When tetragonal As2 B3 Sb1 (space group I4̄m2) ((001) plane strained biaxially by +1%) is calculated with r²SCAN, the strain component in the direction normal to (001) is -0.507 %.
When δ-TaNO ((001) plane strained biaxially by -1.5%) is calculated with r²SCAN, the strain component in the direction normal to (001) is 2.208 %.
We ran HSE06 on MgCdZn2S4 (space group P-42m) (+2% biaxial strain in the (001) plane) and found that its strain component in the direction normal to (001) is -2.551 %.
When cristobalite-type AlPO₄ (space group I4̄) ((001) plane strained biaxially by -2%) is calculated with HSE06, the strain component in the direction normal to (001) is 0.873 %.